Crystal	System	Theory	Remark	ΔH(298 K) relative to separated reactants [kJ/mol]
the reactant complex of the gas-phase reaction HfCpCl3 + SiH(NH2)3 → HfHCl3 + Si(NH2)3(cyclo[CHCHCHCHCH])	singlet; second reactant: a molecular model of a hydride on nitride; surface modeled: silicon nitride	PBE0-D3(BJ)//ωB97X-D3(BJ)	not checked against measurements	-66.5